crystal; functional; remark; upper limit of log10 k∞ (k∞ in s⁻¹) at 200 °C; upper limit of log10 k∞ (k∞ in s⁻¹) at 300 °C; upper limit of log10 k∞ (k∞ in s⁻¹) at 400 °C
gas-phase reaction MoPhF5 → MoF5 + Ph; a collision-limit estimate on PBE0-D3(BJ); not checked against measurements; 4.5; 7.1; 9.0
gas-phase reaction ZrCl3(OAc) → ZrCl3 + OAc; a collision-limit estimate on PBE0-D3(BJ); not checked against measurements; -35.7; -26.1; -19.5
the gas-phase reaction GeHI3 → GeHI2 + I; a collision-limit estimate on PBE0-D3(BJ); not checked against measurements; -9.1; -4.5; -1.2
the gas-phase reaction GeMe(NH2)3 → Ge(NH2)3 + Me; a collision-limit estimate on ωB97M-V//PBE0-D3(BJ); not checked against measurements; -17.6; -11.3; -7.0